Simulation summary

alpha-quartz GeO2 (P3121), vacancy of O next to a vacancy of O; HSE06 (remark: v_O–v_O(+4) may not be converged; v_O–v_O(+2) may not be converged); transition level ε(4+/2+) measured from the VBM 2.28 eV; transition level ε(4+/2+) measured down from the CBM 3.28 eV
Ba2Sr3Mg2 (Cmmm); r2SCAN; magnetic moment per atom 0.00 Bohr magnetons per atom
Sc2MgFeC (P4/mmm); r2SCAN + spin-orbit coupling; magnetocrystalline anisotropy K 0.26 MJ/m³; E_MAE 0.13 meV per magnetic atom
PdAgBaF6 (P1, #1); r2SCAN; per-axis rms displacement of Ag atoms from equilibrium at 298 K 0.177 Å; per-axis rms displacement of Ba atoms from equilibrium at 298 K 0.106 Å; per-axis rms displacement of Pd atoms from equilibrium at 298 K 0.097 Å; per-axis rms displacement of F atoms from equilibrium at 298 K 0.137 Å
Ba3Se (R-3m); r2SCAN+rVV10; EFG tensor eigenvalue V_zz for Se 1.58 ×10²¹ V/m²; η_Q(Se) 0.46
Bi2Ge2Te5 (R3m, #160); HSE06 + spin-orbit coupling; intrinsic c-axis conductivity normalised by the relaxation time τ at 300 K 1.1 ×10¹⁸ per Ω m s; intrinsic c-axis conductivity normalised by the relaxation time τ at 600 K 2.0 ×10¹⁸ per Ω m s; intrinsic c-axis conductivity normalised by the relaxation time τ at 900 K 3.1 ×10¹⁸ per Ω m s
ZnAuMg (I4mm, #107); r2SCAN; EFG tensor eigenvalue V_zz for Au -15.7 ×10²¹ V/m²; η_Q(Au) 0.00
VCr4CsSe8 (P-1, #2); HSE06; calculated minimum direct energy gap 1.16 eV
HgGaSeCl (P3m1); r2SCAN+rVV10; EFG tensor eigenvalue V_zz for Hg 1.91 ×10²¹ V/m²; η_Q(Hg) 0.00; magnitude of e²qQ/h at the Hg site 17.9 MHz; highest-frequency Hg NQR line 8.93 MHz
wurtzite InN, point defect C(N); HSE06 (remark: further charges may be stable); acceptor ionization energy (0/-) 0.54 eV; transition level ε(0/-) measured down from the CBM 0.13 eV
GaAg6Ba12 (Im-3, #204); r2SCAN; total DOS at the Fermi energy 0.71 per eV per atom; Sommerfeld constant without mass enhancement 31.9 mJ/(mol K²)
RuPd2Pt8 (C2/m); r2SCAN + spin-orbit coupling; magnetocrystalline anisotropy K 0.53 MJ/m³; E_MAE 0.55 meV per magnetic atom; magnetic anisotropy field H_K 3.8 T; magnetic hardness parameter 2.31; theoretical maximum energy product 25 kJ/m³